{"formula": "Ag2AuIn", "sg": "P3m1", "case": "(11-20) facet, 7.5 Å film", "xc": "DFT-r2SCAN", "E_surf [J m-2]": 0.6}